Ni₇Sn₃ (space group C2/m); PBEsol; N(E) within ~0.2 eV of E_F 0.556 states/eV per atom
CrRu₂ZnHg (space group Pmmn); PBEsol; lowest Γ-point phonon frequency excluding acoustic modes (imaginary reported as negative) 20.09 cm⁻¹
MgHfRh4Zn2 (space group P4/mmm); PBEsol; V/N 14 Å3/atom
CsCl-type MnPd, (111) in-plane biaxial strain of -3%, no out-of-plane cell relaxation; WC (remark: not the ground state); magnetic moment per atom 2.1 μB/atom